| Formula | Symmetry | Case | Theory | Remark | Result |
|---|---|---|---|---|---|
| Ti2N | P42/mnm | W migration by the interstitial mechanism | optB86b-vdW on r2SCAN geometries | not checked against measurements | E$_m$ along [110] 0.75 eV; migration energy for three-dimensional diffusion 0.88 eV; dissolution energy of W at the rate-limiting saddle point (reference: bulk tungsten) 6.66 eV; ΔE (true interstitial − most stable form, on a host atom's site) 0.54 eV; activation energy for migration as a true interstitial, with no stop on a host atom's site 0.34 eV |
| polar orthorhombic HfO$_2$ | Pca2$_1$, No. 29 | $\mathrm{Va_{Hf}}$-mediated $\mathrm{W_{Hf}}$ diffusion, path: the lowest for long-range travel along one line, charge -2 | r²SCAN | not checked against measurements | migration barrier E$_m$ 2.92 eV |
| diffusion of the pair of substitutional S and a vacancy on Rh sites along the Σ3 (111)[1-10] symmetric tilt grain boundary in CsCl-type RhAl | - | - | RPBE | not checked against measurements; a path might leave an antisite behind | E$_m$ along [1$\bar{1}$0] 1.57 eV; E$_m$ along [11$\bar{2}$] 1.57 eV; migration barrier along the easiest direction, referenced to bulk -1.51 eV; migration barrier in the easiest direction minus the bulk's, plus the segregation energy -3.25 eV |
| niobium nitride NbN | P$\bar{6}$m2, No. 187 | $\mathrm{Va_{Nb}}$ migration, diffusion of a constituent element | optB86b-vdW on r2SCAN geometries | not checked against measurements; activation energies built on it missed their lab check | migration energy for three-dimensional diffusion 3.11 eV |
| titanium silicide TiSi$_2$ | Cmcm, No. 63 | vacant titanium site | r²SCAN | this method missed its lab check on diffusion in compounds; a lower path may exist | E$_m$ (∥ a) 4.23 eV; Q$_a$ (E$_f$ + E$_m$), stoichiometric crystal at 300 °C 5.13 eV; migration barrier along b 6.63 eV; activation energy Q for diffusion ∥ b, defect formation energy plus migration barrier, stoichiometric compound at 300 °C 7.53 eV; activation energy for migration along [001] 4.30 eV; activation energy for diffusion along c (formation + migration), stoichiometric crystal at 300 °C 5.20 eV |
| HfZrO4 | Pc | P migration by the interstitial mechanism, an ordered alloy, path: the lowest for long-range travel along one line, charge -1 | PBEsol | not checked against measurements | migration barrier E$_m$ 0.54 eV |
| diffusion of the Ti vacancy in bulk rock-salt TiN | - | - | RPBE | not checked against measurements | migration activation energy 3.53 eV |
| the Ru adatom on Al-terminated CsCl-type RuAl(210) | - | ideal cut, lowest-energy termination | RPBE | the same calculation in r2SCAN missed its lab check on pure metals' adatoms; its lowest form is Ru on Al's site plus Al adatom; uses lower magnetic states in which it wasn't relaxed | migration barrier parallel to [001] 0.77 eV; effective diffusion barrier along [001], formation energy plus migration barrier, stoichiometric crystal at 300 °C 2.01 eV; migration energy in the [001] direction referenced to the lowest metastable state on the path 0.77 eV |
| Mo3Al | Pm-3n | interstitial Mo | PBEsol | the same calculation in r2SCAN missed its lab check on diffusion in compounds | migration barrier E$_m$ 0.33 eV; Q (formation plus migration), stoichiometric crystal at 300 °C 7.94 eV |
| wurtzite BeO | P63mc | C migration by the vacancy mechanism, path: the lowest for long-range travel within one plane, on O's site, paired with a vacancy of O, charge 0 | HSE06 | not checked against measurements | migration barrier E$_m$ 3.03 eV |
| alpha-Al$_2$O$_3$ | - | beryllium hopping between interstitial positions, path: the lowest for long-range travel, charge +2 | PBEsol | not checked against measurements | migration barrier E$_m$ 1.67 eV; ΔV$_m$ (> 0 if the migration barrier rises under compression) 4.2 Å³; strain derivative of the migration barrier for biaxial strain in the (001) plane (tensile positive) -265 meV/%; (∂E$_m$/∂ε)_min over orientations, uniaxial stress along [100], tension positive -118 meV/%; max. dE_m/dε over orientations (uniaxial stress ∥ [100], tensile ε > 0) -43 meV/% |
| cubic Sc$_2$O$_3$ | Ia$\bar{3}$, No. 206 | sodium hopping between interstitial positions, path: the lowest for long-range travel, charge +1 | PBEsol | not checked against measurements | migration barrier E$_m$ 1.50 eV; ΔV$_m$ (> 0 if the migration barrier rises under compression) 5.1 Å³; biaxial strain sensitivity of the activation energy for migration, (001) plane, tension positive, signed minimum over orientations -126 meV/%; dE_m/dε for in-plane biaxial strain, (001) plane (ε > 0 in tension, max. over orientations) -13 meV/%; (∂E$_m$/∂ε)_min over orientations, uniaxial stress along [110], tension positive -100 meV/%; max. dE_m/dε over orientations (uniaxial stress ∥ [110], tensile ε > 0) 39 meV/% |